First-principles data

[r2SCAN+rVV10] a free-standing (210) film of 8 cation layers cut from antipolar orthorhombic (Pbca) Hf0.5Zr0.5O2, indexed on a 10.0 × 5.2 × 5.1 Å cell, Hf and Zr in alternate planes, with 3 H2O taken up on each face per 73 Å² cell (remark: not checked against measurements): surface stress f along the 5.06 Å cell axis (f > 0 for tension) = -1.24 N/m, in-plane surface stress normal to the 5.06 Å lattice vector (positive = tensile) = 0.54 N/m, magnitude of the surface shear stress along the 5.06 Å cell edge = 0.02 N/m